Computed values

With RPBE, we obtain for the (0001) surface of AuAg3 (space group P63/mmc) (9.4 Å film) (remark: doubtful: it includes the strain energy of another functional's geometry) a γ_surf of 0.46 J/m^2.

With DFT (PBEsol), we obtain for the TiWGe2Si2 (100) surface (space group C2, #5) (4.2-Å-thick slab) a workfunction of 4.70 eV.

With DFT (PBE), we obtain for the SrFe2As2 (101) surface (space group I4/mmm, #139) (3.8-Å-thick slab) (remark: doubtful) an avg. NN distance r_NN of 2.495 Å, a z_max − z_min of the slab's atomic positions of 3.439 Å and a shortest interatomic contact of 2.287 Å.

With DFT (PBE), we obtain for a neutral Ti-on-Hf antisite in TiHfO4 (space group Pmma) (24-atom cell) an average displacement of first-nearest-neighbor atoms away from the defect site of -0.108 Å and a largest atomic shift in the host crystal of 0.110 Å.

Calculations on Al_{Si} in WSi2 (space group Immm, #71) ((100)-oriented, in-plane biaxial strain of -0.5%, 1 of 18 sites doped) with DFT (PBEsol) yield a substitution energy of 0.31 eV.

Calculations on Zn_{Ga} (site 2 of 2) in YScGa4N6 (space group Cm, #8) (with 12.5% zinc) with DFT-LDA yield a total spin moment m_s of the cell of 0.923 Bohr magnetons and a largest on-site spin moment of 0.260 Bohr magnetons.

With DFT (PBEsol), we obtain for the (10-10) surface of 1T-LiTiS2 (space group P-3m1) (11.7 Å film) a calculated band-gap energy of 0.00 eV.

Calculations on a neutral Mg vacancy in Li2MgPb (space group P63/mmc) (24-atom cell) with PBE+D3 (remark: doubtful: the moment doesn't fit the electron count, so bands are partly filled on this k-mesh) yield a calculated energy gap between occupied and unoccupied states of 0.000 eV.

Calculations on Br substituting for S (site 2 of 3) in HfSnS3Se (space group P3m1) (1 in 12) with r²SCAN+D3(BJ) yield a lattice constant a of 3.671 Å, a c lattice constant of 12.03 Å, a mean distance between the dopant and its 3 nearest neighbours of 2.775 Å and a ΔV_atom/V_atom of 0.614 %.

Calculations on neutral V_{O} (next to 4 Al) in Al4SiO8 (space group C2/m, #12) (26-atom host supercell, chemical potentials taken from the elemental phases) with PBEsol+D3 yield a formation enthalpy of 7.10 eV.

With HSE06@PBE, we obtain for the ordered Mg0.5Cd0.5S (11-20) surface (space group P3m1, #156) (6.1-Å-thick slab) an electron affinity (EA) of 3.34 eV.

Calculations on PtPdSi2 (space group P21/m) with DFT (PBE) yield a lowest optical phonon frequency at Γ (imaginary shown as negative) of 56.34 cm^-1.

Calculations on TiAu3 (space group I4/mmm, #139) with revPBE yield a net spin moment of 0.01 Bohr magnetons per atom.

With MACE-MPA-0+D3(BJ) (machine-learned potential), we obtain for the (010) surface of Cs6InAs3 (space group P21/m) (6.5 Å film) a γ_surf of 0.25 J/m^2.

Calculations on Nb2As3P (space group C2/m) with DFT (PBE) yield a lattice constant a of 9.291 Å, a b of 3.372 Å, a c lattice constant of 13.79 Å, a calculated density of 6.845 g cm⁻³, an avg. NN distance r_NN of 2.591 Å and a β (conventional cell) of 97.36 °.

With DFT (PBE), we obtain for ordered Si0.25Ge0.75O2 (space group C2, #5) a low-frequency dielectric constant of 5.2.